First-principles data

compound  system  theory  remark  molecular adsorption energy (negative if bound) [eV]
OH-terminated amorphous SiO2 (4.1 OH nm⁻²)  HfCl4 adsorbed on a full inhibitor layer of bis(dimethylamino)dimethylsilane (bound by SiMe2(NMe2)2 + H* → SiC4H12N* + C2H7N; 2.1 per nm²), 1.45 nm² surface unit cell  optB88-vdW//r2SCAN+rVV10  not checked against measurements; one patch of a glass that a learned potential made; the slab has a lower form  -1.00
bare W(110)  tetrakis(dimethylamido)hafnium adsorbed on a full inhibitor layer of p-toluidine (bound by toluidine → C7H8N* + ½ H2; 2.0 per nm²), 1.48 nm² cell  optB88-vdW//r2SCAN+rVV10  not checked against measurements  -1.12